Simulation summary

At the r²SCAN+rVV10 level, h-boron nitride [P6_3/mmc, no. 194] (+3% strain applied along the [1-100] axis) shows an E_strain of 20.56 meV per atom and an applied uniaxial stress (σ > 0 for tension) of 25.00 GPa.
According to PET-OMAD-S (machine-learned potential), InGa2AlSb4 [Pmm2] (-1.6% biaxial strain in the (001) plane) has an E_strain of 3.211 meV per atom and an avg. in-plane stress (+ = tension) of -1.071 GPa.